crystal; space group; case; functional; direction-averaged surface stress (tensile positive) [N/m]
YbAg; Pm-3m; (100) surface, ending in half a plane of Ag over Yb; r2SCAN meta-GGA; 0.2
Hg2CdZnS4 (102) surface; #121; S termination above Hg2CdZnS2; r2SCAN meta-GGA; 0.1
C16H12CdN10S2 (001) surface; #2; H termination above CH, H, a half layer of C, a half layer of C, N, C and C; r2SCAN+rVV10; 0.0
Ca2Pt2Ag (011) surface; #71; a half layer of Ag termination above Pt; r2SCAN meta-GGA; 0.8
plutonium hexaboride (111) surface; #221; 3 B termination above Pu; r2SCAN meta-GGA; 1.2
Ti3S4 (30-31) surface; #176; S (out of TiS2) termination above TiS (out of TiS2) and S; r2SCAN meta-GGA; 0.3
rock-salt niobium carbide (110) surface; -; a half layer of NbC termination above NbC; r2SCAN meta-GGA; 2.0
Li4PbO4; Cmcm; (110) surface, ending in Li over 2 Li; r2SCAN meta-GGA; 0.6
thulium antimonide (110) surface; #225; a half layer of TmSb termination above TmSb; r2SCAN+rVV10; 0.7
BiNiTeO6; P-31c; (10-10) surface, ending in Ni (out of NiTe) over 2 O, 2 O, Te (out of NiTe) and Bi2O4; r2SCAN meta-GGA; 0.4
silicon (110) surface; #206; Si termination above 2 Si; r2SCAN meta-GGA; 2.2
Co3GaAl2 (001) surface; #123; a half layer of Ga termination above Co; r2SCAN meta-GGA; 2.2
Ba3Zn4Ge4 (114) surface; #71; Ge termination above Ge and BaZn; r2SCAN meta-GGA; 0.4
PbBiO(AsO4); #12; (11-1)-oriented surface, Pb termination above O; r2SCAN meta-GGA; 1.3
C14H18O12S2Zn (021) surface; #2; H (out of C2HO3) termination above H (out of 3 H), O, 3 H, 2 H (out of 3 H), C2O3 (out of C2HO3) and C2HO; r2SCAN+rVV10; 0.3
NdNi2Sn2; P4/nmm; (101) surface, ending in Nd over NiSn; r2SCAN meta-GGA; 1.6
Bi2FeSbO8 (010) surface; #65; 2 O termination above Bi2FeSbO4; r2SCAN meta-GGA; 1.0
SnVO2 (0001) surface; #166; a half layer of Sn termination above O; r2SCAN meta-GGA; 1.7
Zr5Pb3Se (10-10) surface; #193; Pb termination above Zr; r2SCAN meta-GGA; 2.7
Mg3Se2S (010) surface; #9; Mg2SeS termination above Mg2Se2; r2SCAN+rVV10; 0.0
Tl2PdSe2 (100) surface; #55; Se termination above Tl; r2SCAN+rVV10; 0.7
Sc3Te4 (100) surface; #12; a half layer of Sc termination above Te, Te, Sc and Sc; r2SCAN+rVV10; -0.4
Hf4NbC5 (10-11) surface; #166; a half layer of C termination above Hf, C, Hf, C and Nb; r2SCAN meta-GGA; -0.8
potassium cyanide (101) surface; #59; CN termination above K; r2SCAN meta-GGA; 0.0
AgPS (011) surface; #62; Ag termination above P; r2SCAN meta-GGA; 0.9
PtCu4 (121) surface; #87; PtCu4 termination above PtCu4; r2SCAN meta-GGA; 2.3
Rh2CoSn (112) surface; #139; Rh2CoSn termination above Rh2CoSn; r2SCAN meta-GGA; 3.2
SrAg2Al5 (011) surface; #71; a half layer of Sr termination above Al; r2SCAN meta-GGA; 1.1
GdNiP (10-10) surface; #194; 0.5 Gd (out of 2 Gd) termination above Ni (out of NiP), P (out of NiP), 1.5 Gd (out of 2 Gd) and NiP; r2SCAN meta-GGA; -0.5
SrCaCuSi3; Fmmm; (001) surface, ending in half a plane of Sr over 2 Si; r2SCAN meta-GGA; 0.5
HfSb (110) surface; #198; Sb termination above HfSb; r2SCAN meta-GGA; 2.3
RuSi; C2/m; (100) surface, ending in RuSi over RuSi; r2SCAN meta-GGA; 3.9